{"formula": "GaAl₃P₂Sb₂", "sg": "Amm2, no. 38", "case": "uniaxial strain ∥ [001]: -3%, transverse dimensions constant", "xc": "DFT-PBEsol", "average electron effective mass [m_0]": 0.16}
{"formula": "Li₂Si₃O₇ (lithium trisilicate)", "sg": "Pbcm, no. 57", "case": "uniaxially strained by -0.8% along [100]", "xc": "r2SCAN+rVV10", "average electron effective mass [m_0]": 0.54}
{"formula": "H5NCl2", "sg": "Imm2", "case": "+3.6% shear strain between [010] and [001]", "xc": "r2SCAN+rVV10", "average electron effective mass [m_0]": 0.46}
{"formula": "LaSO", "sg": "Cmce, no. 64", "xc": "DFT-PBEsol", "average electron effective mass [m_0]": 0.63}
{"formula": "AgAuAl₂S₄", "sg": "P222₁, no. 17", "case": "with the lattice vectors of AgAuGa₂S₄", "xc": "DFT-PBEsol", "average electron effective mass [m_0]": 0.18}
{"formula": "Mg₂SnBeSe₄", "sg": "C2/m, no. 12", "xc": "DFT (r2SCAN)", "average electron effective mass [m_0]": 0.38}
{"formula": "Na₂Rb₂TeSe", "sg": "Imma, no. 74", "xc": "DFT-PBEsol", "average electron effective mass [m_0]": 0.26}
{"formula": "SrCaMgPAs", "sg": "Cmc2₁, no. 36", "xc": "DFT (r2SCAN)", "average electron effective mass [m_0]": 0.36}
{"formula": "Ba₂SrPbTe₄", "sg": "P2/m, no. 10", "xc": "DFT (r2SCAN)", "remark": "doubtful", "average electron effective mass [m_0]": 0.41}
{"formula": "Ba₂Ca₂Sb₂Se", "sg": "I4/mmm, no. 139", "xc": "DFT (LDA)", "average electron effective mass [m_0]": 0.20}
{"formula": "NaCaPbNbO₆", "sg": "F4̄3m, no. 216", "xc": "DFT-PBEsol", "average electron effective mass [m_0]": 0.30}
{"formula": "Pb₅SSe₃Te", "sg": "R3m, no. 160", "xc": "DFT (r2SCAN)", "remark": "doubtful", "average electron effective mass [m_0]": 0.15}
{"formula": "C₆H₉N₃S₂", "sg": "P2₁, no. 4", "case": "+2.4% (001) biaxial strain, out-of-plane dimension fixed", "xc": "HSE06+D3(BJ)", "average electron effective mass [m_0]": 2.57}
{"formula": "C₄H₄N₆Te₅", "sg": "P2₁/c, no. 14", "xc": "MS-B86bl", "remark": "doubtful", "average electron effective mass [m_0]": 2.08}
{"formula": "Pb₄Se₃Te", "sg": "P4mm, no. 99", "xc": "rev-vdW-DF2", "remark": "doubtful: the gap is so narrow that the bands may be inverted", "average electron effective mass [m_0]": 0.21}
{"formula": "alpha-AgGaO2", "sg": "R-3m", "case": "+1.5% biaxial strain in the (0001) plane", "xc": "hybrid DFT (HSE06)", "average electron effective mass [m_0]": 0.35}
{"formula": "BaSrSTe", "sg": "R3m", "xc": "DFT (LDA)", "average electron effective mass [m_0]": 0.40}
{"formula": "theta-alumina", "sg": "C2/m, no. 12", "case": "uniaxial strain ∥ [100]: +3.6%, transverse dimensions constant", "xc": "DFT (r2SCAN)", "average electron effective mass [m_0]": 0.38}
{"formula": "C₈H₆BrN₃O₂", "sg": "P1̄, no. 2", "xc": "r2SCAN+D3(BJ)", "remark": "doubtful", "average electron effective mass [m_0]": 4.47}
{"formula": "GaAl₃P₃As", "sg": "R3m, no. 160", "case": "with the lattice vectors of GaAl₃P₃Sb", "xc": "TPSS", "remark": "doubtful", "average electron effective mass [m_0]": 0.17}
{"formula": "CsKI₂O₆", "sg": "Pm, no. 6", "case": "+1.5% isotropic strain within the (001) plane", "xc": "vdW-DF-cx", "average electron effective mass [m_0]": 0.66}
{"formula": "9R perovskite barium metasilicate", "xc": "TM", "average electron effective mass [m_0]": 0.41}
{"formula": "Cu₂SrSe₂", "sg": "P3̄m1, no. 164", "xc": "HSE03", "average electron effective mass [m_0]": 0.15}
{"formula": "CsKInBi", "sg": "R3m, no. 160", "xc": "DFT-PBEsol", "average electron effective mass [m_0]": 0.44}
{"formula": "C₆H₁₆B₂Cl₄N₂", "sg": "P1̄, no. 2", "xc": "r2SCAN+D3(BJ)", "average electron effective mass [m_0]": 1.06}
{"formula": "BaB₂GeO₆", "sg": "R3̄, no. 148", "xc": "hybrid DFT (HSE06)", "average electron effective mass [m_0]": 1.15}
{"formula": "SnGeO₃", "sg": "R3̄, no. 148", "xc": "r2SCAN+rVV10", "average electron effective mass [m_0]": 0.88}
{"formula": "CaK₂Se₂", "sg": "P3̄m1, no. 164", "xc": "hybrid DFT (HSE06)", "average electron effective mass [m_0]": 0.27}
{"formula": "MgLi₂SnS₄", "sg": "P4̄2m, no. 111", "xc": "DFT (LDA)", "remark": "doubtful", "average electron effective mass [m_0]": 0.30}
{"formula": "C₈H₈BrNSe₂", "sg": "P2₁, no. 4", "xc": "rVV10", "average electron effective mass [m_0]": 2.11}
{"formula": "ScHfNO₂", "sg": "I2₁2₁2₁, no. 24", "case": "+2% isotropic strain within the (001) plane", "xc": "mBJ", "average electron effective mass [m_0]": 0.92}
{"formula": "CoI₃", "sg": "C2/m, no. 12", "case": "uniaxially strained by +1.6% along [010]", "xc": "DFT (LDA)", "remark": "doubtful", "average electron effective mass [m_0]": 0.96}